compound & symmetry & method & remark & result & measured \\
\hline
GaS2 & R3m & rev-vdW-DF2 & the magnetic order is undecided & largest atom-resolved magnetic moment 0.23 μB; net magnetization 0.06 T; Fermi-level spin polarization magnitude 3 %; energy gain of the FM state over the most stable alternative spin configuration 0.0 meV per magnetic atom & - \\
MnNi4Al2Si & R-3m, rhombohedral & r2SCAN & - & largest atom-resolved magnetic moment 3.67 μB; net magnetization 0.00 T; Fermi-level spin polarization magnitude 0.00 %; energy gain of the FM state over the most stable alternative spin configuration -27 meV per magnetic atom & - \\
AlV2O4 & I4_1/amd, tetragonal & r²SCAN+U & - & largest atom-resolved magnetic moment 1.82 μB; energy gain of the FM state over the most stable alternative spin configuration -194.5 meV per magnetic atom & - \\
Na2Gd3VW4O20 & I-4, tetragonal & r2SCAN & the magnetic order is undecided & largest atom-resolved magnetic moment 6.89 μB; net magnetization 0.21 T; energy gain of the FM state over the most stable alternative spin configuration 0.0 meV per magnetic atom & - \\
WOF2 & I4/m, tetragonal & r²SCAN+U & - & largest atom-resolved magnetic moment 1.30 μB; net magnetization 0.00 T; energy gain of the FM state over the most stable alternative spin configuration -12 meV per magnetic atom & - \\
CuO & Pnma, orthorhombic & r²SCAN+U & - & largest atom-resolved magnetic moment 0.65 μB; net magnetization 0.00 T; energy gain of the FM state over the most stable alternative spin configuration -57.9 meV per magnetic atom & CuO (phase not stated): ordered moment = 0.68 μB (for Cu, very low temperature) \\
Tb2CoGeO6 & R-3, rhombohedral & r²SCAN+rVV10 & 4f moments left out; the magnetic order is undecided & largest atom-resolved magnetic moment 2.54 μB; net magnetization 0.32 T; energy gain of the FM state over the most stable alternative spin configuration -8 meV per magnetic atom & - \\
TiTaO4 & Cmmm, orthorhombic & r²SCAN+rVV10 & - & largest atom-resolved magnetic moment 0.47 μB; net magnetization 0.15 T; Fermi-level spin polarization magnitude 73 %; energy gain of the FM state over the most stable alternative spin configuration 4.3 meV per magnetic atom & - \\
Gd4Ti3O12 & P-1, triclinic & r2SCAN & the magnetic order is undecided & largest atom-resolved magnetic moment 6.87 μB; net magnetization 0.00 T; energy gain of the FM state over the most stable alternative spin configuration -1 meV per magnetic atom & - \\
LiMgPdSn-type TiVCrAl & - & r2SCAN & - & largest atom-resolved magnetic moment 3.17 μB; net magnetization 0.00 T; energy gain of the FM state over the most stable alternative spin configuration -584 meV per magnetic atom & - \\
VW6O12 & R-3, rhombohedral & r²SCANh & - & largest atom-resolved magnetic moment 2.03 μB; net magnetization 0.00 T; energy gain of the FM state over the most stable alternative spin configuration -5 meV per magnetic atom & - \\
CuMg5O6 & C2/m, monoclinic & r²SCAN+U & - & largest atom-resolved magnetic moment 0.69 μB; net magnetization 0.00 T; energy gain of the FM state over the most stable alternative spin configuration -1 meV per magnetic atom & - \\
Cs2MnO3 & Cmce, orthorhombic & r²SCAN+U & the magnetic order is undecided & largest atom-resolved magnetic moment 2.50 μB; net magnetization 0.27 T; energy gain of the FM state over the most stable alternative spin configuration 0.0 meV per magnetic atom & - \\
Gd2CuTiO6 & P2_1/c, monoclinic & r²SCAN+U & - & largest atom-resolved magnetic moment 6.86 μB; net magnetization 0.00 T; energy gain of the FM state over the most stable alternative spin configuration -4 meV per magnetic atom & - \\
Cu4ZnFeGe2S8 & Amm2, orthorhombic & r2SCAN & - & largest atom-resolved magnetic moment 3.20 μB; net magnetization 0.00 T; energy gain of the FM state over the most stable alternative spin configuration -9 meV per magnetic atom & - \\
LiMn3AsTe3 & R3m, rhombohedral & r2SCAN & the magnetic order is undecided & largest atom-resolved magnetic moment 4.03 μB; net magnetization 0.00 T; Fermi-level spin polarization magnitude 0.00 %; energy gain of the FM state over the most stable alternative spin configuration -1 meV per magnetic atom & - \\